| Compound | Space group | System | experiment | Method | Remark | E$_{surf}$ [J m-2] |
|---|---|---|---|---|---|---|
| GeSiC$_{2}$ (11$\bar{2}$0) surface | R3m, No. 160 | film 9.5 angstroms in thickness | - | DFT-PBEsol | - | 2.00 |
| NbW$_{2}$CN$_{2}$ (100) surface | C2, No. 5 | film 6.1 angstroms in thickness | - | DFT-PBE | doubtful: it includes the strain energy of another functional's geometry | 3.04 |
| Fe (111) surface | Fm$\bar{3}$m, No. 225 | film 13.8 angstroms in thickness | Fe (bcc, Im-3m): mean surface energy = 2.1 J/m² | MACE-MPA-0 (machine-learned potential) | - | 2.41 |
| orthorhombic ZnGeN$_{2}$ (010) surface | Pna2$_{1}$, No. 33 | film 16.0 angstroms in thickness | - | MACE-MPA-0 (machine-learned potential) | - | 1.58 |
| TiNbMo$_{2}$ intermetallic | Imm2, No. 44 | (010) facet, film 8.9 angstroms in thickness | - | MACE-MPA-0 (machine-learned potential) | - | 2.42 |
| Ni$_{3}$Sn$_{4}$ intermetallic | C2/m, No. 12 | (001) facet, film 10.0 angstroms in thickness | - | PET-OMat-S (machine-learned potential) | - | 0.84 |
| MnRhP4 | P2/m | (110) surface, 7.3 Å film | - | CHGNet 0.3.0 (machine-learned potential) | - | 0.56 |
| ε-Au$_{3}$In (100) surface | - | film 7.1 angstroms in thickness | - | DFT-r2SCAN | doubtful: it includes the strain energy of another functional's geometry | 0.68 |
| HfTiSi2 | P21/m | (110) surface, 12.0 Å film | - | PET-MAD-S 1.6 (machine-learned potential) | - | 2.26 |
| Nb$_{4}$CN (010) surface | P2$_{1}$/m, No. 11 | film 6.2 angstroms in thickness | - | PET-OMAD-S (machine-learned potential) | - | 2.86 |
| MnP-type CrP (001) surface | - | film 8.8 angstroms in thickness | - | DFT-r2SCAN | doubtful: it includes the strain energy of another functional's geometry | 2.45 |
| wurtzite-derived ZnSiN$_{2}$ (100) surface | - | film 7.9 angstroms in thickness | - | DFT-PBE | doubtful: it includes the strain energy of another functional's geometry | 1.88 |
| TiO2(B) | C2/m | (001) surface, 6.3 Å film | TiO2 (rutile, P42/mnm): mean surface energy = 2.2 J/m² (calorimetry) | Buckingham (force field) | - | 1.04 |
| CoFe intermetallic | Pm$\bar{3}$m, No. 221 | (110) facet, film 15.6 angstroms in thickness | - | DFT (LDA) | - | 2.80 |
| delta-WN | P-6m2 | (11-20) surface, 5.7 Å film | - | rev-vdW-DF2 | doubtful: it includes the strain energy of another functional's geometry | 2.08 |
| tungsten titanium nitride WTiN$_{2}$ | P$\bar{3}$m1, No. 164 | (10$\bar{1}$0) facet, film 9.8 angstroms in thickness | - | PET-OMat-S (machine-learned potential) | - | 0.98 |